formula  space group  case  method  E_ads(NH₃, molecular) (MLIP energies and geometries) [eV]
ZrSc₃O  P4/mmm, tetragonal  (100) facet  PET-MAD  -0.95